Calculated properties

According to GAM, triclinic Ba2Sr4Te5S in #2 has an energy of formation of -1.5 eV per atom.

According to MACE-MPA-0+D3(BJ) (machine-learned potential), monoclinic InSiTe3 in #12 (remark: without LO-TO splitting) has a top optical phonon of 488 cm⁻¹.

At the HSE level, a nickel atom occupying a rhodium lattice site in monoclinic Sr2Rh2Ga3 in #12 (1 in 8) (remark: doubtful: the cells may differ in a second way, such as a distortion that only some of them made, so their differences needn't come from the stated change) shows a density of states within about 0.4 eV of the Fermi level of 0.330 states/eV per atom.

At the GGA-PBEsol level, a zinc atom occupying an arsenic lattice site (next to 2 Hf and 4 La) in tetragonal La4HfAs5 in #79 (1 in 15) shows a density of states within about 0.4 eV of the Fermi level of 0.355 states/eV per atom.

At the GGA-PBEsol level, the (100) surface of NaAuI3 in C2/m (11.0 Å film) shows an electron affinity of 5.0 eV.

At the HSE level, tetragonal AgHg2AlTe4 in #121 shows a calculated widest gap near the Fermi level of 0.931 eV and a calculated gap between filled and empty levels of 0.931 eV.

At the r²SCAN level, monoclinic Pd2Au8Al in #12 shows a density of states within about 0.4 eV of the Fermi level of 0.336 states/eV per atom.

At the r2SCAN+SOC level, a neutral Cu-on-Au antisite in Pd5Au2Cu in I4/mmm (32-atom cell) shows a density of states within about 0.4 eV of the Fermi level of 0.947 states/eV per atom.

According to HSE, monoclinic Cs3KAg2SbAs in #6 has a mean distance from Sb to its 2 nearest neighbours of 2.710 Å and a mean distance from As to its 2 nearest neighbours of 2.541 Å.

According to PET-OMAD-S (machine-learned potential), hexagonal Ba2TlPCl2 in #187 has a volume of 34 Å³ per atom.

According to LDA, the (110) surface of CeHg in Pm-3m (8.0 Å film) has a largest spin moment on one atom of 0.929 μB.

At the HSE level, a neutral Ca vacancy in CaIr2Ge2 in I4/mmm (25-atom cell) shows a density of states within about 0.4 eV of the Fermi level of 0.262 states/eV per atom.